DFT results

Formula  Space group  Case  Functional  Remark  Result
V₅Ru₂  C2/m, no. 12  -  PET-OMAD-S (machine-learned potential)  without LO-TO splitting  highest zone-center phonon frequency 336 cm-1
chalcopyrite CdSiAs₂  -  Bi substituting for Cd, 1 in 8  r2SCAN  -  lattice constant a 6.029 Å; lattice constant c 10.77 Å; mean distance from the doped site to its 4 nearest neighbours 2.833 Å; change in volume per atom 2.086 %
Ta2SiGe3  Amm2  -  RPA@r2SCAN  -  energy of mixing from TaGe2 and TaSi2 in the I4/mmm structure 12.67 meV/atom
Y₂C₃N₆  C2/m, no. 12  Se substituting for N (site 3 of 3), 1 in 18  r2SCAN  -  net spin moment of the cell 1 μB; largest spin moment on one atom 0.125 μB
HfV₈Mo₃  P3m1, no. 156  neutral vanadium vacancy defect (site 1 of 4), 36-atom cell  HSE12  -  density of states within about 0.4 eV of the Fermi level 0.475 states/eV per atom
K4CdBi2  R-3m  -  PBEsol  -  volume 45.8 Å³/atom
TiVFeCo  F-43m, no. 216  -  r2SCAN  -  calculated band gap 0.00 eV
Fe₆Ga₂Al  C2/m, no. 12  -  PBEsol  -  density of states within about 0.4 eV of the Fermi level 0.698 states/eV per atom; spin polarisation near the Fermi level -25.80 %; largest spin moment on one atom 2.297 μB